Calculated properties

r2SCAN gives a single copper impurity atom in Ti4ScN4 in C2/c a solution energy of Cu relative to its pure element of 3.08 eV, a solution energy of Cu at the solubility limit of 3.16 eV, a change in crystal volume on incorporating a single copper impurity of 9.7 Å³ and a heat of solution at saturation minus that from the element of 0.07 eV.
r2SCAN predicts that a single copper impurity atom in Os2RuRe in Cmcm has a solution energy of Cu relative to its pure element of 1.01 eV, a solution energy of Cu at the solubility limit of 1.01 eV, a change in crystal volume on incorporating a single copper impurity of -1.5 Å³ and a heat of solution at saturation minus that from the element of 0.00 eV.
r2SCAN gives a single copper impurity atom in Zr4SiCN4 in R3m a solution energy of Cu relative to its pure element of 1.56 eV, a solution energy of Cu at the solubility limit of 1.75 eV, a change in crystal volume on incorporating a single copper impurity of 2.5 Å³ and a heat of solution at saturation minus that from the element of 0.19 eV.
r2SCAN predicts that a single copper impurity atom in Co2Fe3TiN in P4/mmm has a solution energy of Cu relative to its pure element of 0.42 eV, a solution energy of Cu at the solubility limit of 0.42 eV, a change in crystal volume on incorporating a single copper impurity of -0.3 Å³ and a heat of solution at saturation minus that from the element of 0.00 eV.
r2SCAN gives a single copper impurity atom in W3Hf2C5 in P6_3/mmc a solution energy of Cu relative to its pure element of 3.84 eV, a solution energy of Cu at the solubility limit of 3.84 eV, a change in crystal volume on incorporating a single copper impurity of -3.1 Å³ and a heat of solution at saturation minus that from the element of 0.00 eV.
r2SCAN predicts that a single copper impurity atom in GaRh5Hf2 in Pbam has a solution energy of Cu relative to its pure element of -0.28 eV, a solution energy of Cu at the solubility limit of -0.27 eV, a change in crystal volume on incorporating a single copper impurity of -1.3 Å³ and a heat of solution at saturation minus that from the element of 0.01 eV.
r2SCAN gives a dilute Cu solute in TaMoC in C2/m a solution energy of Cu relative to its pure element of 1.91 eV, a solution energy of Cu at the solubility limit of 1.91 eV, a change in crystal volume on incorporating a single copper impurity of -2.6 Å³ and a heat of solution at saturation minus that from the element of 0.00 eV.
r2SCAN predicts that a single copper impurity atom in W3ZrScC5 in Pmn2_1 has a solution energy of Cu relative to its pure element of 3.12 eV, a solution energy of Cu at the solubility limit of 3.12 eV, a change in crystal volume on incorporating a single copper impurity of 8.4 Å³ and a heat of solution at saturation minus that from the element of 0.00 eV.
r2SCAN predicts that a single copper impurity atom in Ti4GaN3 in P6_3/mmc has a solution energy of Cu relative to its pure element of 0.53 eV, a solution energy of Cu at the solubility limit of 0.53 eV, a change in crystal volume on incorporating a single copper impurity of -0.5 Å³ and a heat of solution at saturation minus that from the element of 0.00 eV.
r2SCAN predicts that a dilute Cu solute in TaW4 in I4/mmm has a solution energy of Cu relative to its pure element of 1.71 eV, a solution energy of Cu at the solubility limit of 1.71 eV, a change in crystal volume on incorporating a single copper impurity of -2.4 Å³ and a heat of solution at saturation minus that from the element of 0.00 eV.
r2SCAN gives a single copper impurity atom in NbTaHfC3 in Imm2 a solution energy of Cu relative to its pure element of 3.08 eV, a solution energy of Cu at the solubility limit of 3.08 eV, a change in crystal volume on incorporating a single copper impurity of 8.5 Å³ and a heat of solution at saturation minus that from the element of 0.00 eV.
r2SCAN predicts that a single copper impurity atom in Re4WC3 in P6_3/mmc has a solution energy of Cu relative to its pure element of 2.09 eV, a solution energy of Cu at the solubility limit of 2.09 eV, a change in crystal volume on incorporating a single copper impurity of -1.3 Å³ and a heat of solution at saturation minus that from the element of 0.00 eV.
r2SCAN predicts that a single copper impurity atom in MoW2ZrScC5 in Pmn2_1 has a solution energy of Cu relative to its pure element of 3.00 eV, a solution energy of Cu at the solubility limit of 3.00 eV and a change in crystal volume on incorporating a single copper impurity of 8.4 Å³.
r2SCAN gives a single copper impurity atom in W2TaScC4 in P6_3mc a solution energy of Cu relative to its pure element of 3.33 eV, a solution energy of Cu at the solubility limit of 3.33 eV, a change in crystal volume on incorporating a single copper impurity of -1.3 Å³ and a heat of solution at saturation minus that from the element of 0.00 eV.
r2SCAN predicts that a single copper impurity atom in OsRe7 in Fm-3m has a solution energy of Cu relative to its pure element of 0.36 eV, a solution energy of Cu at the solubility limit of 0.36 eV, a change in crystal volume on incorporating a single copper impurity of -1.7 Å³ and a heat of solution at saturation minus that from the element of 0.00 eV.
r2SCAN predicts that a single copper impurity atom in Ta5C3N in Cm has a solution energy of Cu relative to its pure element of 2.18 eV, a solution energy of Cu at the solubility limit of 2.18 eV, a change in crystal volume on incorporating a single copper impurity of 0.1 Å³ and a heat of solution at saturation minus that from the element of 0.00 eV.